DFT results

Q: What does ωB97M-V//r2SCAN+rVV10 give for SiHMe3 adsorbed on bare wurtzite ZnO(10-10) (coverage 0.75 per nm², reacted: split into SiC3H9 (on O) and H (on Zn), 1 Si-H bond opened) (remark: not checked against measurements; other products may be lower)?
A: The reactive adsorption energy E_ads vs. gas-phase adsorbate (more negative = stronger binding) is -1.86 eV.

Task: estimate the ωB97X-D3(BJ) result for the transition state of the gas-phase protolysis Rh(EtCp)(chd) + HI → Rh(chd)I + EtCpH (singlet path; EtCpH: 1-ethylcyclopentadiene, chd: 1,3-cyclohexadiene).
Answer: breaking rhodium–carbon bond distance 2.21 angstrom, Mayer bond order (MBO) of the Rh–C bond being broken 1.70, breaking hydrogen–iodine bond distance 2.10 angstrom, Mayer bond order (MBO) of the H–I bond being broken 0.46, distance between the Rh and I atoms of the bond being made 3.90 angstrom and Mayer bond index for the forming Rh-I bond 0.06

Task: estimate the rev-vdW-DF2 result for the band of the skeletal bend at N bonded to two Al and two C (mixed with the symmetric Al-N stretch of N bonded to two Al and two C; one mode per cell) at the reacting site before the step SiMe3* → SiMe2* + Me* (earlier: SiMe3(NMe2) dissociates at its bond to NMe2) on clean Al(111) (cell covering 1.1 square nanometres) (remark: such values missed their lab check in r2SCAN+rVV10).
Answer: harmonic vibrational frequency 494 cm⁻¹

Q: What does r2SCAN meta-GGA give for an O atom (bonded to 2 Ga and 1 Zn; 2.85 Å from the defect) at an O vacancy holding two H (charge +2; as one H on metal and a hydroxyl; the missing O was bonded to 1 In, 1 Ga and 1 Zn; nearest metals Zn at 1.9 Å, Ga at 2.1 Å, In at 2.9 Å, Ga at 3.3 Å and Ga at 3.3 Å) in amorphous indium gallium zinc oxide with an atomic ratio of In:Ga:Zn = 1:2:1 (remark: not checked against measurements; a learned potential made the glass; without the cell's charged background, about 0.2 eV higher per unit of positive charge; with the core hole its sign may differ)?
A: The initial-state O 1s core-level shift (CLS) from the mean O binding energy in the defect-free film is -0.19 eV and the defect-induced initial-state shift in the O 1s binding energy of the same atom is 0.15 eV.

Task: estimate the DFT (PBEsol) result for the band of the Se-H stretch of SeH bonded to Hf (one mode per cell) at the reacting site after the step O-HfCl3* + H2Se → O-HfCl2(SeH)* + HCl (earlier: HfCl4 binds at O-H and loses Cl as HCl) on hydroxylated α-cristobalite SiO2(101) (single silanols, 4.9 OH/nm²) (cell covering 1.6 square nanometres) (remark: the product may have lower forms).
Answer: average length of the stretching bonds 1.484 angstrom

Task: estimate the RPBE result for a single Ag adatom at an A step (with a square microfacet) of Ni(111).
Answer: adatom energy at the step bottom relative to the terrace -0.446 eV

Task: estimate the RPBE result for a perfect crystal of fcc Cu (tensile test along the (-1-15) normal at 0 K with fixed in-plane lattice parameters and no shear, slip prevented by using the smallest cell, tension taken as positive).
Answer: σ_n at ε = 33.75% 18.7 GPa, σ_n at ε = 34.5% 18.7 GPa, σ_n at ε = 36% 18.7 GPa, σ_n at ε = 39% 18.4 GPa and σ_n at ε = 42% 18.1 GPa

Q: What does r2SCAN with HSE06 band edges give for a niobium atom occupying a zirconium lattice site in ferroelectric orthorhombic ZrO2 (growth conditions chosen to minimise the dopant's formation energy, chemical potentials of -0.82 eV (Nb) and -3.63 eV (Zr) referenced to the elements) (remark: not checked against measurements)?
A: The defect formation energy ΔH_D,q (q = -2, E_F = E_V) is 10.20 eV, the defect formation energy ΔH_D,q (q = -3, E_F = E_V) is 15.17 eV and the defect formation energy ΔH_D,q (q = -4, E_F = E_V) is 20.26 eV.

Task: estimate the r2SCAN meta-GGA result for an extra Y atom in phosphosilicate glass with one P to eight Si (mean over cells' lowest sites) (remark: not checked against measurements; the glass is a bond-switching model).
Answer: (+3/+1) level relative to the valence band maximum 1.50 eV and (+1/0) level relative to the valence band maximum 4.40 eV

Task: estimate the r2SCAN+rVV10//rev-vdW-DF2 result for the surface reaction SiCl4* → SiCl3* + Cl* over CoSi(100) (Co/Si termination) at an iPr-dad coverage of 0.6 per nm² (1.56 nm² cell, iPr-dad: 1,4-diisopropyl-1,4-diazabutadiene) (remark: the same calculation in rev-vdW-DF2 missed its lab check on clean surfaces' barriers; DFT didn't follow the whole path; the slab's lower magnetic state isn't used).
Answer: E_TS − E_IS, with the adsorbed reactant as initial state 0.32 eV

Task: estimate the r2SCAN-D4//ωB97X-D3(BJ) result for the gas-phase dissociative ionization e⁻ + WO(NMe2)2 → WO(NMe2) + NMe2⁺ (rearranged) + 2 e⁻ (remark: not checked against measurements).
Answer: reaction threshold energy from thermochemistry at 0 K 9.97 eV

Task: estimate the B3LYP-D4/C-PCM result for the first transition state in the aqueous cleavage of the Si-N bond of Si(SiH3)3-NHSiH3 (a cluster model of silicon-rich nitride) by HF (3 further explicit waters, etchant at 1 mol/L, associative path; at this point: Si-F forms).
Answer: Si-N bond distance (bond to the leaving group) 1.873 angstrom, imaginary-mode frequency ν_i (magnitude) 109 cm⁻¹, internuclear distance of the nascent Si–F bond 2.181 angstrom and bond angle between the attacking and departing groups 79 deg

Q: What does RPBE//rev-vdW-DF2 give for HCOOH(ads) → COOH(ads) + H(ads) on Mo(321) at a Br precoverage of 6.3 nm⁻² (1.11 nm² of surface per periodic cell)?
A: The reverse barrier height, E_b,rev, from products at infinite separation on the surface is 0.92 eV and the change in apparent activation energy relative to the clean surface, both measured from the gas phase is 1.23 eV.

Q: What does r2SCAN+rVV10 give for a surface O atom (bonded to 2 Ti, and to Ta of the adsorbate; level with the adsorbate-free surface's top heavy atom; one of 2 alike) beside the adsorbed product of the step Ta(NMe2)5 → Ta(NMe2)4* + NMe2* on clean anatase TiO2(101) (areal coverage of 0.86 per square nanometer) (remark: the product may have lower forms)?
A: The length of the shortest oxygen–titanium bond is 1.94 angstrom, the largest bond length d(O–Ti) is 2.13 angstrom and the bond length between surface O and adsorbate Ta is 1.96 angstrom.

Task: estimate the r2SCAN+rVV10 result for Si-doped wurtzite ZnO with Si on 4.17% of cation sites and charge-compensating vacancies on 4.17% of cation sites (fully relaxed, single Zn44Si2O48 SQS).
Answer: mean atomic charge of Si from Bader analysis 3.29 e

Q: What does r2SCAN on HSE06 geometries give for Ag on Si's site in beta-Si3N4 (space group P63/m) (charge 0, spin 3/2, about Cs symmetry, nucleus: Si with 4 N at 1.72 to 1.73 Å, 1.73 Å from the atom with the most spin, the higher in axial coupling's size of 2 such)?
A: The ∫(ρ↑ − ρ↓) dV over the atom's Voronoi cell is 0.005 electrons.

Q: What does r2SCAN+rVV10 give for an isolated Hf adatom on Rh(100) (remark: the program warned about an electronic state)?
A: The exchange-reaction energy with a surface atom is -0.350 eV.

Task: estimate the HSE06 hybrid DFT result for a rhenium atom occupying an aluminum lattice site in 2H-AlN (charge -1, spin 5/2, about C3v symmetry, nucleus: N with 3 Al at 1.84 to 1.85 Å and 1 Re at 2.15 Å, 2.15 Å from the atom with the most spin, mean of 3 alike).
Answer: isotropic hyperfine parameter A_iso of ¹⁴N 2.11 MHz, nitrogen-14 anisotropic hyperfine parameter (A∥ − a)/2 -0.20 MHz, C_Q(¹⁴N) 0.66 MHz, EFG asymmetry (V_xx − V_yy)/V_zz 0.22, ∫(ρ↑ − ρ↓) dV over the atom's Voronoi cell 0.203 electrons and N_s↑ − N_s↓ in the atom's PAW sphere 0.004 electrons

Q: What does r2SCAN+rVV10//rev-vdW-DF2 give for the reaction Ir(cod)(Cp)* → Ir(cod)* + (Cp)* on Ir(211) precovered with 7.7 O per nm² (1.82 nm² cell, cod: 1,5-cyclooctadiene) (remark: the same calculation in rev-vdW-DF2 missed its lab check on clean surfaces' barriers; any barrier to entering the layer is left out; DFT didn't follow the whole path)?
A: The TS energy vs. gas-phase reactant is -1.42 eV.

Q: What does transition-state theory on PBEsol with r2SCAN+rVV10's prefactor give for a single Al adatom on bare GaAs(110) (remark: the same calculation in r2SCAN+rVV10 missed its lab check on barriers)?
A: The hop frequency per pathway in the second easiest direction at 25 °C is 0.78 s⁻¹, the hop frequency per pathway in the second easiest direction at 100 °C is 290 s⁻¹, the hop frequency per pathway in the second easiest direction at 250 °C is 240000 s⁻¹ and the hop frequency per pathway in the second easiest direction at 400 °C is 1e+07 s⁻¹.

Task: estimate the ωB97X-D3(BJ) result for the gas-phase insertion reaction of SiHCl with TaBr5 giving Ta(SiHBrCl)Br4 (remark: the bond is only partly broken in the product).
Answer: r_Ta–Br (broken bond, product geometry) 2.88 angstrom, MBO(Ta···Br) for the cleaved bond in the product 0.39, newly formed Ta–Si bond distance in the product 2.56 angstrom, Mayer bond order of the new Ta-Si bond in the product 0.86, newly formed Si–Br bond distance in the product 2.28 angstrom and Mayer bond order of the new Si-Br bond in the product 0.94

Task: estimate the r2SCAN on PBEsol geometries result for disorder due to antisite defects in Ni2Al3 (space group P-3m1) (LRO parameter 0.50, ordered = 1, random = 0) (remark: the lattice partly rebuilt itself on relaxing; not fully relaxed).
Answer: estimated relative weight of Al states in the Fermi-level PDOS 14 % and estimated relative weight of Ni states in the Fermi-level PDOS 86 %

Task: estimate the harmonic transition-state theory on rev-vdW-DF2 result for Ru(acac)3* → Ru(acac)2* + acac* on acac-modified Ru(10-15) (acac coverage 1.2 nm⁻²) (1.69 nm² cell, acac: acetylacetonate) (remark: this method missed its lab check on clean surfaces' barriers; the barrier may be far too high, as the path may not begin at the reactant's lowest pose; may be too fast, as any rise to the separated fragments isn't counted).
Answer: log10 k_fwd (s⁻¹) at 200 °C 7.6, log10 k_fwd (s⁻¹) at 300 °C 8.7, log10 k_fwd (s⁻¹) at 400 °C 9.5 and log10 γ (reaction probability per gas-phase collision with the surface, no blocking by the layer, 300 °C) 0.0

Q: What does rev-vdW-DF2//r2SCAN+rVV10 give for the reaction NiCl2* + pyridine(g) → NiCl2(py)* (py = pyridine) at a top Ni atom (originally bonded to 5 O) on clean NiO(100) slab (simulation cell with a 1.38 nm² cross-section parallel to the surface) (remark: not checked against measurements)?
A: The reaction energy ΔE for taking up the ligand is -1.33 eV.